When a Ga atom (bonded to 4 O at 1.82 to 1.91 Å) in amorphous InGaZnO4 (a-InGaZnO4) (defect-free, melt-quenched sample 2) is calculated with HSE06 on r²SCAN geometries (remark: such values missed their lab check; a learned potential made the glass; the sign means little, as η is near 1), the ⁷¹Ga quadrupole coupling C_Q (eQV_zz/h) is 8.9 MHz.
When a Ga atom (bonded to 4 O at 1.85 to 1.90 Å) (the lower in coupling of 2 such) in amorphous InGaZnO_x (In/Ga/Zn molar ratio 2/2/1) (defect-free, melt-quenched sample 7) is calculated with LAK on r²SCAN geometries (remark: such values missed their lab check; a learned potential made the glass), the ⁷¹Ga quadrupole coupling C_Q (eQV_zz/h) is 11.3 MHz.
We ran r2SCAN meta-GGA on a Ga atom (bonded to 4 O; 3.37 Å from the defect) at an O vacancy holding one H (charge -1; as H on metal; the missing O was bonded to 2 In and 2 Zn; nearest metals Zn at 2.0 Å, In at 2.3 Å, In at 2.4 Å, Ga at 2.5 Å and Zn at 2.6 Å) in amorphous InGaZnO_x (In/Ga/Zn molar ratio 3/1/1) (remark: such values missed their lab check; a learned potential made the glass; it may ionize in a larger cell; metals trap two of the electrons, and in HSE06 such forms are almost never as stable as charge +1; the sign means little, as η is near 1) and found that its ⁷¹Ga quadrupole coupling C_Q (eQV_zz/h) is 18.2 MHz and its EFG tensor asymmetry is 0.91.
When a Ga atom (bonded to 5 O; 3.94 Å from the defect) at interstitial H (charge -1; as H on metal; nearest metals In at 1.9 Å, In at 2.0 Å, Zn at 2.8 Å, In at 2.9 Å and Ga at 3.2 Å) in amorphous InGaZnO_x (In/Ga/Zn molar ratio 1/4/1) is calculated with HSE06 on r²SCAN geometries (remark: such values missed their lab check; a learned potential made the glass; usually not the lowest form at this charge), the ⁷¹Ga quadrupole coupling C_Q (eQV_zz/h) is 15.9 MHz.
We ran LAK on r²SCAN geometries on a Ga atom (bonded to 4 O; 3.99 Å from the defect) at interstitial H (charge +1; as a hydroxyl; nearest metals Ga at 2.3 Å, Ga at 2.4 Å, Ga at 2.4 Å, Ga at 2.8 Å and Ga at 3.0 Å) in amorphous Ga2O3 (remark: such values missed their lab check; a learned potential made the glass) and found that its ⁷¹Ga quadrupole coupling C_Q (eQV_zz/h) is -17.3 MHz.
When a Ga atom (bonded to 5 O at 1.88 to 2.05 Å) in amorphous InGaZnO_x (In/Ga/Zn molar ratio 1/3/6) (defect-free, melt-quenched sample 2) is calculated with r2SCAN meta-GGA (remark: such values missed their lab check; a learned potential made the glass), the ⁷¹Ga quadrupole coupling C_Q (eQV_zz/h) is 17.5 MHz and the EFG tensor asymmetry is 0.44.
When a Ga atom (bonded to 4 O; 3.77 Å from the defect) at an O vacancy holding one H (charge +1; as H on metal; the missing O was bonded to 2 In and 1 Ga; nearest metals Ga at 1.8 Å, In at 2.6 Å, In at 2.6 Å, Ga at 2.9 Å and In at 3.6 Å) in amorphous InGaO_x (In/Ga = 3/1) is calculated with LAK on r²SCAN geometries (remark: such values missed their lab check; a learned potential made the glass), the ⁷¹Ga quadrupole coupling C_Q (eQV_zz/h) is 12.0 MHz.
When a Ga atom (bonded to 4 O; 2.60 Å from the defect) at interstitial H (charge +1; as a hydroxyl; nearest metals Ga at 2.4 Å, Ga at 2.6 Å, In at 2.8 Å, Zn at 3.1 Å and In at 3.3 Å) in amorphous InGaZnO_x (In/Ga/Zn molar ratio 1/1/2) is calculated with LAK on r²SCAN geometries (remark: such values missed their lab check; a learned potential made the glass), the ⁷¹Ga quadrupole coupling C_Q (eQV_zz/h) is -18.9 MHz.
When a Ga atom (bonded to 4 O; 3.65 Å from the defect) at an O vacancy holding two H (charge 0; as two H on metals; the missing O was bonded to 2 In and 1 Ga; nearest metals Ga at 1.9 Å, In at 2.1 Å, In at 2.2 Å, Ga at 3.6 Å and In at 3.7 Å) in amorphous InGaO_x (In/Ga = 1/1) is calculated with HSE06 on r²SCAN geometries (remark: such values missed their lab check; a learned potential made the glass), the ⁷¹Ga quadrupole coupling C_Q (eQV_zz/h) is -18.9 MHz.
We ran HSE06 on r²SCAN geometries on a Ga atom (bonded to 4 O; 2.35 Å from the defect) at an O vacancy holding one H (charge +1; as H on metal; the missing O was bonded to 3 Ga; nearest metals Ga at 2.0 Å, Ga at 2.2 Å, Ga at 2.7 Å, Ga at 3.0 Å and Ga at 3.3 Å) in amorphous InGaO_x (In/Ga = 1/5) (remark: such values missed their lab check; a learned potential made the glass; includes a lasting rearrangement of the glass) and found that its ⁷¹Ga quadrupole coupling C_Q (eQV_zz/h) is 20.5 MHz.
When a Ga atom (bonded to 4 O; 3.98 Å from the defect) at interstitial H (charge +1; as a hydroxyl; nearest metals Zn at 2.5 Å, Zn at 2.5 Å, In at 2.5 Å, Ga at 2.8 Å and Ga at 2.8 Å) in amorphous In-Ga-Zn oxide (In:Ga:Zn = 4:2:3) is calculated with LAK on r²SCAN geometries (remark: such values missed their lab check; a learned potential made the glass), the ⁷¹Ga quadrupole coupling C_Q (eQV_zz/h) is 16.3 MHz.
When a Ga atom (bonded to 5 O; 3.86 Å from the defect) at an O vacancy holding two H (charge 0; as two H on metals; the missing O was bonded to 1 In, 2 Ga and 1 Zn; nearest metals Zn at 1.9 Å, Ga at 2.0 Å, In at 2.2 Å, Ga at 3.0 Å and Ga at 3.2 Å) in amorphous InGaZnO_x (In/Ga/Zn molar ratio 1/2/1) is calculated with r2SCAN meta-GGA (remark: such values missed their lab check; a learned potential made the glass; includes a lasting rearrangement of the glass), the ⁷¹Ga quadrupole coupling C_Q (eQV_zz/h) is 13.3 MHz and the EFG tensor asymmetry is 0.50.
We ran HSE06 on r²SCAN geometries on a Ga atom (bonded to 4 O; 3.69 Å from the defect) at an O vacancy holding two H (charge +2; as one H on metal and a hydroxyl; the missing O was bonded to 2 In, 1 Ga and 1 Zn; nearest metals Ga at 1.7 Å, In at 2.2 Å, Zn at 2.6 Å, In at 2.7 Å and Ga at 3.7 Å) in amorphous InGaZnO_x (In/Ga/Zn molar ratio 1/3/2) (remark: such values missed their lab check; a learned potential made the glass) and found that its ⁷¹Ga quadrupole coupling C_Q (eQV_zz/h) is -19.4 MHz.
When a Ga atom (bonded to 4 O at 1.83 to 1.90 Å) in amorphous GaZnO_x (Ga/Zn = 5/1) (defect-free, melt-quenched sample 1) is calculated with r²SCAN with semicore states (remark: such values missed their lab check; a learned potential made the glass), the ⁷¹Ga quadrupole coupling C_Q (eQV_zz/h) is 18.5 MHz.